{"compound": "La₃TiAl₂O₉", "space_group": "P4/mmm", "method": "vdW-DF", "density of states within about 0.4 eV of the Fermi level [states/eV per atom]": 0.209, "spin polarisation near the Fermi level [%]": 34.97}
{"compound": "Mo₃ReS₄Se₄", "space_group": "P3m1", "system": "biaxially strained by -2.25% in the (0001) plane, cell otherwise fixed", "method": "PBE+D3(BJ)", "density of states within about 0.4 eV of the Fermi level [states/eV per atom]": 0.255, "largest spin moment on one atom [μB]": 0.000, "energy relative to the unstrained cell [meV/atom]": 13.18, "mean in-plane stress, positive in tension [GPa]": -4.647}
{"compound": "TiTaWVC₂", "space_group": "Pm", "system": "ε_[100] = +1.5%, uniaxial", "method": "PBE", "density of states within about 0.4 eV of the Fermi level [states/eV per atom]": 0.491, "energy relative to the unstrained cell [meV/atom]": 3.049, "uniaxial stress, positive in tension [GPa]": 5.430}
{"compound": "hexagonal Mg₂Ni", "space_group": "P6₂22", "system": "at 10 gigapascals", "method": "r2SCAN", "density of states within about 0.4 eV of the Fermi level [states/eV per atom]": 0.425}
{"compound": "Sn2Re2S7Se", "space_group": "P3m1", "system": "+2% biaxial strain in the (0001) plane, other dimensions held", "method": "vdW-DF-C09", "density of states within about 0.4 eV of the Fermi level [states/eV per atom]": 0.323}
{"compound": "cobalt digermanide (CoGe₂)", "space_group": "Cmce", "system": "biaxially strained by +1% in the (001) plane, cell otherwise fixed", "method": "PBE", "density of states within about 0.4 eV of the Fermi level [states/eV per atom]": 0.423}
{"compound": "Hf₂ZrTi₃H₆", "space_group": "Pm", "method": "PBEsol", "density of states within about 0.4 eV of the Fermi level [states/eV per atom]": 0.596}
{"compound": "Cu₃O₄", "space_group": "Fd3̄m", "method": "PBEsol", "density of states within about 0.4 eV of the Fermi level [states/eV per atom]": 0.850, "spin polarisation near the Fermi level [%]": 19.67, "largest spin moment on one atom [μB]": 0.504}
{"compound": "Si2GeSn", "space_group": "Cm", "system": "-3.6% uniaxial strain along [100]", "method": "r²SCAN+rVV10", "density of states within about 0.4 eV of the Fermi level [states/eV per atom]": 0.104}
{"compound": "SnSi₂C₃", "space_group": "Cm", "method": "PBEsol", "density of states within about 0.4 eV of the Fermi level [states/eV per atom]": 0.239}
{"compound": "WMoAl₁₀", "space_group": "P312", "method": "LAK", "density of states within about 0.4 eV of the Fermi level [states/eV per atom]": 0.172}
{"compound": "CaMgPt₆O₈", "space_group": "Pm3̄", "system": "(110) plane strained biaxially by +2%", "method": "PBE", "remark": "doubtful", "density of states within about 0.4 eV of the Fermi level [states/eV per atom]": 0.232}
{"compound": "Re₂MoO₉", "space_group": "P4/mmm", "system": "ε_[110] = -3%, uniaxial", "method": "r2SCAN", "density of states within about 0.4 eV of the Fermi level [states/eV per atom]": 0.162, "energy relative to the unstrained cell [meV/atom]": 9.262, "uniaxial stress, positive in tension [GPa]": -7.100}
{"compound": "HfTaSi", "space_group": "Pnma", "system": "in the HfMoSi lattice", "method": "AM05", "density of states within about 0.4 eV of the Fermi level [states/eV per atom]": 0.489}
{"compound": "Ta₃AlC₂ MAX phase", "system": "(0001) plane strained biaxially by +1%", "method": "WC", "density of states within about 0.4 eV of the Fermi level [states/eV per atom]": 0.235}
{"compound": "Co15Al4", "space_group": "P4/mmm", "system": "-3% biaxial strain in the (001) plane", "method": "PBEsol", "density of states within about 0.4 eV of the Fermi level [states/eV per atom]": 1.438, "spin polarisation near the Fermi level [%]": -64.68, "largest spin moment on one atom [μB]": 1.799, "energy relative to the unstrained cell [meV/atom]": 4.589, "mean in-plane stress, positive in tension [GPa]": -2.848}
{"compound": "Fe₃SSe₂", "space_group": "P6₃/mmc", "method": "LDA", "density of states within about 0.4 eV of the Fermi level [states/eV per atom]": 1.162, "spin polarisation near the Fermi level [%]": -49.70, "largest spin moment on one atom [μB]": 2.711}
{"compound": "YCo₄Al₈", "space_group": "I4/mmm", "method": "LDA", "remark": "doubtful", "density of states within about 0.4 eV of the Fermi level [states/eV per atom]": 0.669}
{"compound": "Lu₂CoGa₈", "space_group": "P4/mmm", "method": "r2SCAN", "density of states within about 0.4 eV of the Fermi level [states/eV per atom]": 0.315}
{"compound": "Hf₂Ti₅N₇", "space_group": "Immm", "system": "biaxially strained by -3.6% in the (001) plane, cell otherwise fixed", "method": "PBE", "density of states within about 0.4 eV of the Fermi level [states/eV per atom]": 0.350}
{"compound": "TiTaNbCo₉", "space_group": "P4mm", "system": "(110) plane strained biaxially by -1.5%", "method": "PBEsol", "density of states within about 0.4 eV of the Fermi level [states/eV per atom]": 1.119, "energy relative to the unstrained cell [meV/atom]": 9.002, "mean in-plane stress, positive in tension [GPa]": -8.313}
{"compound": "W2Re2SeTe7", "space_group": "Pm", "method": "LDA", "density of states within about 0.4 eV of the Fermi level [states/eV per atom]": 0.405}
{"compound": "Nb3AsP2", "space_group": "Cm", "system": "Cm order with 42% unlike pairs", "method": "LDA", "density of states within about 0.4 eV of the Fermi level [states/eV per atom]": 0.273}
{"compound": "Ti₆TaVC₄", "space_group": "Cm", "system": "at 6 gigapascals", "method": "PBE", "density of states within about 0.4 eV of the Fermi level [states/eV per atom]": 0.632}
{"compound": "Ti₁₂In₂GaSn", "space_group": "P6̄m2", "method": "r2SCAN", "density of states within about 0.4 eV of the Fermi level [states/eV per atom]": 1.014}
{"compound": "TaAl₅", "space_group": "R3̄c", "system": "ε_[0001] = +2.25%, uniaxial", "method": "PBE", "density of states within about 0.4 eV of the Fermi level [states/eV per atom]": 0.304, "uniaxial stress, positive in tension [GPa]": 4.883}
{"compound": "NbW₂TiSe₈", "space_group": "Pmm2", "method": "MS2", "density of states within about 0.4 eV of the Fermi level [states/eV per atom]": 0.492}
{"compound": "TaGeC2", "space_group": "P3m1", "system": "P3m1 order with 38% unlike pairs", "method": "revPBE", "density of states within about 0.4 eV of the Fermi level [states/eV per atom]": 0.281}
{"compound": "ZrMo3Fe3Ge6", "space_group": "Cmm2", "system": "+3.6% shear strain between [010] and [100]", "method": "rev-vdW-DF2", "remark": "not the ground state", "density of states within about 0.4 eV of the Fermi level [states/eV per atom]": 0.677, "spin polarisation near the Fermi level [%]": -22.19, "largest spin moment on one atom [μB]": 2.152}
{"compound": "PbSi₅C₃Ge₃", "space_group": "P3m1", "system": "at 16 gigapascals", "method": "r2SCAN", "remark": "doubtful", "density of states within about 0.4 eV of the Fermi level [states/eV per atom]": 0.241}
{"compound": "WCrO4", "space_group": "Immm", "system": "+3% shear strain between [001] and [010]", "method": "LDA", "density of states within about 0.4 eV of the Fermi level [states/eV per atom]": 0.216, "largest spin moment on one atom [μB]": 2.505}
{"compound": "TiTaAl₂", "space_group": "C2/m", "system": "ε_[010] = -1.5%, uniaxial", "method": "PBEsol", "density of states within about 0.4 eV of the Fermi level [states/eV per atom]": 0.635}